crystal, space group, functional, remark, alloy formation enthalpy from the Cm parent compounds Y₃Sc₂InN₆ and Y₃Ga₂InN₆ [meV/atom]
monoclinic Y₃ScGaInN₆, No. 8, TPSS, doubtful: it includes the strain energy of another functional's geometry, 10.23